PBE0 predicts that a vacancy of O next to a vacancy of Zr in HfZrO4 in Pc (an ordered alloy) (remark: v_O–v_Zr(-6) may not be converged) has a (4-/6-) CTL above the VBM of 5.92 eV.